Relaxed structures from a DFT study of the gas-phase oxidative addition W(CO)5 + PH3 → WH(PH2)(CO)5

They can include metastable forms and fragments. Learned potentials proposed many of the starting structures.

A free molecule (5 C, 3 H, 5 O, 1 P and 1 W atoms, singlet), relaxed in ωB97X-D3(BJ):
15
pbc="F F F"
W 0.122 0.301 -0.173
C 0.427 1.327 1.611
O 0.598 1.86 2.601
C -0.711 1.614 -1.456
O -1.174 2.357 -2.194
C -0.115 -1.046 -1.723
O -0.222 -1.824 -2.549
C 2.15 -0.044 -0.516
O 3.254 -0.244 -0.69
C -1.819 0.124 0.574
O -2.854 0.014 1.033
H 0.958 1.762 -0.597
P 0.384 -1.821 1.28
H -0.385 -2.742 0.526
H -0.613 -1.638 2.273

The reactants' complex (5 C, 3 H, 5 O, 1 P and 1 W atoms, singlet), relaxed in ωB97X-D3(BJ):
15
pbc="F F F"
W 0.116 -0.229 -0.388
C -0.21 1.475 -1.494
O -0.395 2.431 -2.096
C -1.849 -0.781 -0.652
O -2.945 -1.081 -0.785
C 0.644 -1.239 -2.065
O 0.944 -1.81 -3.013
C 2.071 0.338 -0.089
O 3.156 0.657 0.082
C 0.435 -1.913 0.75
O 0.612 -2.847 1.388
P -0.514 0.991 1.653
H -1.771 0.761 2.252
H -0.568 2.401 1.642
H 0.274 0.845 2.815

An intermediate (5 C, 3 H, 5 O, 1 P and 1 W atoms, singlet), relaxed in ωB97X-D3(BJ):
15
pbc="F F F"
W 0.185 -0.043 -0.33
C -0.359 1.851 -0.957
O -0.651 2.89 -1.328
C -1.541 -0.813 -1.162
O -2.488 -1.237 -1.638
C 1.139 -0.306 -2.068
O 1.696 -0.466 -3.059
C 1.917 0.736 0.473
O 2.888 1.166 0.895
C 0.758 -1.95 0.202
O 1.096 -3.011 0.459
P -1.515 0.603 1.694
H -0.22 -0.153 1.575
H -1.987 -0.509 2.435
H -0.919 1.242 2.81
